Computed values

B3NPAs(010) surface [No. 8] (d_slab = 5.9 Å) was studied in r2SCAN, where its γ_surf equals 0.14 J/m2.
Within r2SCAN, MgCdZn2Se4 [No. 25] is found to have a lattice parameter a of 4.121 Å, a unit-cell parameter b of 4.126 Å and a cell parameter along the c axis of 11.79 Å.
Within PBEsol, the (110) surface of LaZnSi [I41md] (4.5 Å film) is found to have a N(E) within ~0.2 eV of EF of 0.705 states/eV per atom.
Within vdW-DF3-opt1, a neutral vacancy on the iridium sublattice in Ru2IrCuAl4 [No. 123] (32 atoms/cell) is found to have a N(E) within ~0.4 eV of EF of 0.309 states/eV per atom.
ordered Ba0.5Sr0.5O [No. 65] was studied in HSE06, where its theoretical band gap equals 3.17 eV.
Within PBEsol, Cs5KH4F2 [C2/m] is found to have an average electronic part of the relative permittivity of 2.920 and a directionally averaged long-wavelength refractive index of 1.709.
Within r2SCAN, potassium-site barium in K2HfNbO6 [No. 225] (1 of 8 replaced) is found to have a substitution energy of -4.88 eV.
MgYAuAg(110) surface [No. 216] (d_slab = 7.3 Å) was studied in HSE12+SOC, where its workfunction equals 3.32 eV.
YMoO4 [I41/amd] was studied in r2SCAN, where its average volume per atom equals 14.3 Å3/atom.
NbPdSi(110) surface [No. 62] (d_slab = 8.1 Å) was studied in r2SCAN+rVV10, where its workfunction equals 4.17 eV.
Within BEEF-vdW, Ga substituting for Sn (4-fold site) in Ca2Rh4Sn3Sb [C222] (1 in 9) (remark: doubtful: it includes the strain energy of another functional's geometry) is found to have a substitution energy of -0.34 eV.
Within HSE06, AlB2-type ZrB2(10-11) surface (d_slab = 10.8 Å) is found to have a theoretical band gap of 0.00 eV.